Computed values

We ran DFT-PBEsol on HfFe2BaO6 [P4/mmm] (remark: doubtful) and found that its avg. NN distance at the Hf site (12 neighbors) is 2.486 Å.
When ordered HfNiGe0.5Si1.5 [Pm] is calculated with DFT-PBE, the avg. NN distance at the Hf site (12 neighbors) is 2.912 Å.